KLiSn2Te3 (P6_3mc) was studied in r²SCANh, where its formation enthalpy equals -0.7 eV per atom.